Simulation summary

| crystal | symmetry | functional | result | experiment |
|---|---|---|---|---|
| Ta$_{2}$O$_{3}$(TeO$_{3}$)$_{2}$ | P2$_{1}$/c, no. 14 | r²SCAN+rVV10 | density 6.69 g/cm³; energy above competing phases 2 meV/atom; cohesive energy 5.85 eV/atom | - |
| Ba2ZnSi2O7 | C2/c | r2SCAN meta-GGA | density 4.72 g/cm³; energy above competing phases -18 meV/atom; cohesive energy 5.90 eV/atom | Ba2ZnSi2O7 (C2/c): density 4.75 g/cm³ (Eu-doped) |
| ScInTe$_{3}$ | R3m, no. 160 | optB88-vdW | density 5.37 g/cm³; energy above competing phases 14 meV/atom | - |
| RbNa$_{2}$HoBr$_{6}$ | C2, no. 5 | r²SCAN+rVV10 | density 3.57 g/cm³; energy above competing phases 22 meV/atom | - |
| zincblende BeS | F$\bar{4}$3m, no. 216 | r2SCAN meta-GGA | density 2.35 g/cm³; energy above competing phases -1225 meV/atom; cohesive energy 4.59 eV/atom | density 2.36 g/cm³ (ZnS type), cohesive energy 200 kcal/mol (four-coordinate structure) |
| Ag$_{3}$Au$_{2}$Sn | Fddd, no. 70 | r2SCAN meta-GGA | density 12.66 g/cm³; energy above competing phases 49 meV/atom; cohesive energy 3.15 eV/atom; states at Fermi level 0.26 per eV per atom | - |
| Ca3MnO4 | C2/m | r²SCAN+U | density 3.81 g/cm³; energy above competing phases 20 meV/atom | - |
| KAlSb$_{4}$ | Pnma, no. 62 | r2SCAN meta-GGA | density 4.53 g/cm³; energy above competing phases -32 meV/atom; cohesive energy 2.76 eV/atom | - |
| CoSi$_{4}$ | I4/mmm, no. 139 | r2SCAN meta-GGA | density 4.08 g/cm³; energy above competing phases 131 meV/atom; states at Fermi level 0.22 per eV per atom | - |
| Cu$_{2}$HgSiTe$_{3}$Se | Cm, no. 8 | r²SCAN+rVV10 | density 6.49 g/cm³; energy above competing phases 23 meV/atom; cohesive energy 3.18 eV/atom | - |
| Nb6AlC4 | Cmcm | r2SCAN meta-GGA | density 7.34 g/cm³; energy above competing phases 35 meV/atom; cohesive energy 7.22 eV/atom; states at Fermi level 0.35 per eV per atom | - |
| Mg$_{3}$TeSe$_{2}$ | Cc, no. 9 | r2SCAN meta-GGA | density 3.47 g/cm³; energy above competing phases 16 meV/atom; cohesive energy 3.40 eV/atom | - |
| Sr$_{2}$Mg$_{3}$H$_{10}$ | C2/m, no. 12 | r2SCAN meta-GGA | density 2.50 g/cm³; energy above competing phases 1 meV/atom; cohesive energy 2.58 eV/atom | - |
| Sm$_{2}$Ge$_{2}$O$_{7}$ | C2/m, no. 12 | r2SCAN meta-GGA | density 5.69 g/cm³; energy above competing phases 24 meV/atom | - |
| ScTi$_{3}$As$_{2}$ | I4mm, no. 107 | r²SCAN+rVV10 | density 5.60 g/cm³; energy above competing phases 15 meV/atom; cohesive energy 5.22 eV/atom; states at Fermi level 0.57 per eV per atom | - |
| Pd$_{3}$Te$_{2}$ | Cmcm, no. 63 | r²SCAN+rVV10 | density 9.74 g/cm³; energy above competing phases 46 meV/atom; cohesive energy 3.99 eV/atom; states at Fermi level 0.53 per eV per atom | density 9.87 g/cm³ (Rh3Te2 type, X-ray density, X-ray diffraction) |
| TlY$_{5}$Te$_{4}$ | I4/m, no. 87 | r2SCAN meta-GGA | density 6.50 g/cm³; energy above competing phases -7 meV/atom; cohesive energy 4.56 eV/atom; states at Fermi level 0.38 per eV per atom | - |
| HfH$_{2}$S | R3m, no. 160 | r²SCAN+rVV10 | density 8.13 g/cm³; energy above competing phases -118 meV/atom; cohesive energy 4.64 eV/atom | - |
| Cr$_{3}$MnAl$_{2}$ | P4/mmm, no. 123 | r2SCAN meta-GGA | density 5.50 g/cm³; cohesive energy 3.62 eV/atom; states at Fermi level 0.38 per eV per atom | - |
| TaVSi$_{4}$ | P2, no. 3 | r2SCAN meta-GGA | density 7.04 g/cm³; energy above competing phases 24 meV/atom; cohesive energy 5.63 eV/atom; states at Fermi level 0.41 per eV per atom | - |
| Pr$_{2}$Cu$_{2}$Ge$_{3}$ | Cmcm, no. 63 | r2SCAN meta-GGA | density 7.51 g/cm³; energy above competing phases 51 meV/atom; states at Fermi level 0.19 per eV per atom | - |
| CrPt$_{5}$ | Cmmm, no. 65 | r2SCAN meta-GGA | density 18.98 g/cm³; energy above competing phases -5 meV/atom; cohesive energy 5.53 eV/atom; states at Fermi level 1.21 per eV per atom | - |
| ordered Mg$_{0.75}$Hg$_{0.25}$Te | I$\bar{4}$2m, no. 121 | r2SCAN meta-GGA | density 4.76 g/cm³; energy above competing phases 10 meV/atom; cohesive energy 2.67 eV/atom | - |
| BiSc$_{3}$Te$_{2}$ | Immm, no. 71 | r2SCAN meta-GGA | density 6.37 g/cm³; energy above competing phases 53 meV/atom; cohesive energy 4.29 eV/atom; states at Fermi level 0.64 per eV per atom | - |
| NbO(PO$_{4}$) | P4/n, no. 85 | r2SCAN meta-GGA | density 4.00 g/cm³; cohesive energy 6.12 eV/atom | - |
| Ta$_{5}$B$_{6}$ | Cmmm, no. 65 | r²SCAN+rVV10 | density 13.83 g/cm³; energy above competing phases -1 meV/atom; cohesive energy 8.09 eV/atom; states at Fermi level 0.23 per eV per atom | - |
| Rb$_{2}$TeO$_{4}$ | P2$_{1}$/c, no. 14 | r²SCAN+rVV10 | density 4.76 g/cm³; energy above competing phases -44 meV/atom; cohesive energy 3.80 eV/atom | - |
| two-layer pseudowollastonite (CaSiO3) | C2/c | r2SCAN meta-GGA | density 2.92 g/cm³; energy above competing phases 17 meV/atom; cohesive energy 6.31 eV/atom | density 2.91 g/cm³ (pseudowollastonite) |
| ZnAlON | Pmc2$_{1}$, no. 26 | r2SCAN meta-GGA | density 4.61 g/cm³; energy above competing phases -10 meV/atom; cohesive energy 4.87 eV/atom | - |
| CaIr$_{2}$O$_{6}$ | P$\bar{3}$1m, no. 162 | r2SCAN meta-GGA | density 7.46 g/cm³; energy above competing phases 15 meV/atom; cohesive energy 5.11 eV/atom | - |
| Rh2TeO6 | Pnnm | r²SCAN+U | density 7.32 g/cm³; energy above competing phases -4 meV/atom | - |
| Hf$_{3}$SiO$_{8}$ | C2, no. 5 | r2SCAN meta-GGA | density 9.05 g/cm³; cohesive energy 7.44 eV/atom | - |